First-principles data

NbNi5Sn5Zr4 (R3m, #160), Ge-on-Sn substitution (Ge_Sn) (site 5 of 5), on 1 of 15 sublattice sites | DFT (PBEsol) | density of states within about 0.4 eV of the Fermi energy 0.311 states/eV per atom
FeIr4 (C2/m, #12), Cu-on-Fe substitution (Cu_Fe), on 1 of 6 sublattice sites | r2SCAN meta-GGA | density of states within about 0.4 eV of the Fermi energy 0.779 states/eV per atom | near-EF spin polarization 0.55 % | net μ_spin per cell 3.3 μ_B | largest single-site spin moment (m_max) 3.214 μ_B
BMgRh3 (Amm2, #38) | r2SCAN+SOC | density of states within about 0.4 eV of the Fermi energy 0.627 states/eV per atom
Ga3SnV12 (Pmmm, #47) | DFT-LDA | density of states within about 0.4 eV of the Fermi energy 1.394 states/eV per atom
PdPt3Si8 (C2/m, #12) | DFT (PBEsol) (remark: doubtful: the k-mesh, or the interpolation on it, may be too coarse) | density of states within about 0.4 eV of the Fermi energy 0.323 states/eV per atom
φ-AgIn2, Y-on-Ag substitution (Y_Ag), doped with 12.5% yttrium | SCAN+rVV10 | density of states within about 0.4 eV of the Fermi energy 0.387 states/eV per atom
Ga2MoTa2 (P4/mbm, #127) | DFT (PBEsol) | density of states within about 0.4 eV of the Fermi energy 0.376 states/eV per atom
SrMgZnAuGa2 (C2/m) | DFT-LDA | density of states within about 0.4 eV of the Fermi energy 0.363 states/eV per atom
Au8Pd3 (C2/m, #12), neutral Pd vacancy defect (v_Pd) (next to 11 Au and 1 Pd), supercell size: 33 atoms | r2SCAN meta-GGA | density of states within about 0.4 eV of the Fermi energy 0.300 states/eV per atom
C54 TiSi2 (Fddd), Li substituting for Ti, 25% Li | HSE12 | density of states within about 0.4 eV of the Fermi energy 0.252 states/eV per atom
Sn2Si5GeC2 (Cm) | r2SCAN meta-GGA | density of states within about 0.4 eV of the Fermi energy 0.237 states/eV per atom
CaCu2O3 (Pmmn, #59), Sc-on-Ca substitution (Sc_Ca), on 1 of 8 sublattice sites | DFT (PBEsol) | density of states within about 0.4 eV of the Fermi energy 0.299 states/eV per atom